{"formula": "AgGaSeS", "sg": "No. 9", "xc": "r²SCAN", "elastic modulus c11 [GPa]": 93.8, "elastic modulus c12 [GPa]": 39.7, "elastic modulus c13 [GPa]": 51.4, "elastic modulus c22 [GPa]": 97.5, "elastic modulus c23 [GPa]": 54.7, "elastic modulus c33 [GPa]": 70.5}
{"formula": "hafnium titanium platinum antimonide Hf2TiPt4Sb4", "sg": "No. 121", "case": "600 K", "xc": "r²SCAN", "cutoff frequency for 50% of the phonon heat transport in 100 nm grains [cm^-1]": 53, "cutoff frequency for 90% of the phonon heat transport in 100 nm grains [cm^-1]": 105}
{"formula": "Y2ZnSe4 spinel", "xc": "r2SCAN+SOC", "remark": "The undoped crystal's own electrons and holes change the coefficient by 10 μV/K or more up to 10¹⁸ per cm³ at 600 K and up to 10¹⁹ at 900 K, and the second set's often at heavier doping and lower temperature too. Those values, of which some even have their sign reversed, hang on the gap, and on giving electrons and holes the same relaxation time. r2SCAN usually makes a gap too narrow. HSE06 gives these bands a gap of 0.91 eV", "Seebeck coefficient at zero doping and T = 300 K [μV K⁻¹]": -452, "Seebeck coefficient at zero doping and T = 600 K [μV K⁻¹]": -234, "Seebeck coefficient at zero doping and T = 900 K [μV K⁻¹]": -165}
{"formula": "silver manganese aluminum telluride Ag2MnAlTe4", "sg": "No. 82", "xc": "r2SCAN+rVV10", "phonon cutoff frequency [cm^-1]": 302, "average phonon frequency ⟨ω⟩ [cm^-1]": 127, "Debye temperature ΘD based on the mean phonon frequency ⟨ω⟩ [K]": 243, "max. phononic bandgap width [cm^-1]": 84, "zero-point vibrational energy (ZPVE) [meV/atom]": 23.5, "specific heat capacity at constant volume cV (T = 298 K) [J g⁻¹ K⁻¹]": 0.237}
{"formula": "KLi3B4O8", "sg": "No. 148", "xc": "r²SCAN", "phonon cutoff frequency [cm^-1]": 1472, "highest LO phonon frequency at Γ [cm^-1]": 1472, "average phonon frequency ⟨ω⟩ [cm^-1]": 581, "Debye temperature ΘD based on the mean phonon frequency ⟨ω⟩ [K]": 1115, "max. phononic bandgap width [cm^-1]": 91, "zero-point vibrational energy (ZPVE) [meV/atom]": 108.1}
{"formula": "AuGeAs", "sg": "No. 5", "case": "600 K", "xc": "r²SCAN", "cutoff frequency for 50% of the phonon heat transport in 100 nm grains [cm^-1]": 52, "cutoff frequency for 90% of the phonon heat transport in 100 nm grains [cm^-1]": 105}
{"formula": "strontium zirconium oxide SrZrO3", "sg": "No. 127", "xc": "r²SCAN", "remark": "has imaginary modes", "softest phonon mode frequency (negative if unstable) [cm^-1]": -111, "phonon cutoff frequency [cm^-1]": 809}
{"formula": "Ca2GaGeN", "sg": "No. 11", "xc": "r²SCAN", "ion-clamped dielectric constant": 11.4, "phonon contribution to the static permittivity": 10.5, "refractive index (RI)": 3.38, "refractive index anisotropy (Δn)": 0.905, "reflectance R (hν < Eg)": 0.295, "electronic part of the polarisability (αel) [Å³ per formula unit]": 18.7}
{"formula": "SrCaCr2O8", "sg": "I-4m2", "xc": "r²SCAN", "√⟨u_c²⟩ of Sr at 298 K [angstrom]": 0.074, "rms thermal displacement of Sr atoms normal to the c axis at 298 K [angstrom]": 0.102, "√⟨u_c²⟩ of Ca at 298 K [angstrom]": 0.086, "rms thermal displacement of Ca atoms normal to the c axis at 298 K [angstrom]": 0.110, "√⟨u_c²⟩ of Cr at 298 K [angstrom]": 0.073, "rms thermal displacement of Cr atoms normal to the c axis at 298 K [angstrom]": 0.100}
{"formula": "strontium bismuth indium oxide Sr2BiInO6", "sg": "No. 14", "case": "mobile holes (h⁺)", "xc": "r2SCAN+SOC", "peak thermoelectric power factor per relaxation time at 300 K [×10¹⁰ W/(m K² s)]": 18, "peak thermoelectric power factor per relaxation time at 600 K [×10¹⁰ W/(m K² s)]": 30, "peak thermoelectric power factor per relaxation time at 900 K [×10¹⁰ W/(m K² s)]": 30}
{"formula": "GeSbTe3", "sg": "No. 148", "case": "negative charge carriers (e⁻)", "xc": "r2SCAN+SOC", "remark": "The undoped crystal's own electrons and holes change the coefficient by 10 μV/K or more up to 10¹⁸ per cm³ at 600 K and up to 10¹⁹ at 900 K, and the second set's often at heavier doping and lower temperature too. Those values hang on the gap, and on giving electrons and holes the same relaxation time. r2SCAN usually makes a gap too narrow. HSE06 gives these bands a gap of 0.34 eV", "thermopower at 300 K for a doping level of 1e+18 cm⁻³ [μV K⁻¹]": -206, "thermopower at 300 K for a doping level of 1e+19 cm⁻³ [μV K⁻¹]": -81, "thermopower at 300 K for a doping level of 1e+20 cm⁻³ [μV K⁻¹]": -95, "thermopower at 300 K for a doping level of 1e+21 cm⁻³ [μV K⁻¹]": -46}
{"formula": "terbium nickel germanide TbNiGe2", "sg": "No. 63", "xc": "r²SCAN", "energy below which phonons contribute half of the electrical resistivity at 77 K [meV]": 12}